Calculated properties

monoclinic hafnium oxide (P2_1/c, no. 14), Zr_Hf–Ti_Hf center, charge -1, spin 1/2, about C1 symmetry, nucleus: O with 1 Ti at 2.03 Å, 1 Zr at 2.03 Å and 1 Hf at 2.09 Å, 2.03 Å from the atom with the most spin; r2SCAN on HSE06 geometries; quadrupole coupling eQVzz/h of ¹⁷O: -1.04 MHz; net spin on the atom (in its Voronoi cell): 0.013 electrons